## CuTi [Cmcm]
DFT-PBEsol results
remark: doubtful
average band velocity magnitude at EF: 2.483 10⁵ m/s

## NiAl2 [P-3m1], -1.6% uniaxial strain along [0001]
DFT-PBEsol results
remark: doubtful
average band velocity magnitude at EF: 5.936 10⁵ m/s

## ordered TiGe₀.₅Si₀.₅ [P4/mmm], at 8 GPa
DFT-PBE results
remark: doubtful
average band velocity magnitude at EF: 3.818 10⁵ m/s

## ordered Hf₀.₅Ti₀.₅Si [Cmmm]
DFT-PBEsol results
remark: doubtful
average band velocity magnitude at EF: 3.911 10⁵ m/s